Hg₂AgCu₃Si₂Se₄Te₄ [C2]; MACE-MPA-0+D3(BJ) (machine-learned potential); mean atomic volume: 26 Å^3/atom
ScWN₃ (scandium tungsten nitride) [P2₁/m], (010) surface, 6.9 Å thick layer; optB88-vdW; electron affinity χ: 3.2 eV
Mn3Al9Si [P63/mmc], Mg substituting for Mn, 1 in 6; SOGGA (remark: doubtful); substitutional energy: 2.3 eV
ordered WS₁.₄Se₀.₆, substitutional Te impurity at the S site (site 3 of 7) in a sheet, 1-in-14 replacement; HISS; theoretical largest Eg near the Fermi energy: 2.377 eV; theoretical E_gap (HOMO-LUMO): 2.377 eV
Mn-Fe-Co compound Mn₂Fe₂Co [Fmmm], (010) surface, 5.9 Å thick layer; hybrid DFT (HSE06); magnetic moment per atom: 2.8 μB/atom
Ga₄BP₅ [R3m]; DFT (r2SCAN); mean atomic volume: 19 Å^3/atom
Mg-Ag-Sn compound MgAgSn [I4/mmm]; DFT (PBEsol) (remark: doubtful); density of states N(E) averaged over approximately EF ± 0.2 eV: 0.386 states/eV per atom
ordered Hf₀.₅ZrTi₀.₅SO₃ [C2]; SCAN (remark: doubtful: it includes the strain energy of another functional's geometry); heat of formation: -2.9 eV/atom
Ti-V-Mo compound TiV₂Mo, (110)-oriented slab, approximately 9 Å thick, with Zr on the outermost Ti sites; DFT (PBEsol); density of states N(E) averaged over approximately EF ± 0.2 eV: 1.503 states/eV per atom
Ni-Fe compound Ni₃Fe [R3̄m], (112̄0) surface, 4.9 Å thick layer; hybrid DFT (HSE06) (remark: doubtful: the run may have ended in a false, metastable or unconverged electronic or spin state); E_vac − EF: 4.0 eV
V₃GaC₂ (vanadium gallium carbide) [P6₃/mmc], substitutional Sn impurity at the Ga site, 1-in-8 replacement; r²SCAN+SOC; density of states N(E) averaged over approximately EF ± 0.4 eV: 0.546 states/eV per atom
Ag4Cu3Al [R3m]; r²SCAN+SOC; density of states N(E) averaged over approximately EF ± 0.2 eV: 0.279 states/eV per atom
Ge₂SnCl₈ [C2/m]; vdW-DF-cx; hole effective mass (harmonic mean over directions): 0.899 m_e
Sc4CNSeS [P2/m]; vdW-DF-cx (remark: doubtful: it includes the strain energy of another functional's geometry); formation energy referenced to the P2/m phases of Sc₄CNSe₂ and Sc₄CNS₂: 10.50 meV/atom
Ni-Cu-Al compound NiCu₅Al₂ [P4/mmm], neutral Cu-on-Al antisite (next to 8 Cu and 4 Ni), cell size N_atoms = 32; WC; density of states N(E) averaged over approximately EF ± 0.4 eV: 0.379 states/eV per atom
trititanium aluminide (Ti₃Al) [P6₃/mmc], (101̄0) surface, 14.8 Å thick layer; DFT (r2SCAN); specific surface energy: 2.2 J/m2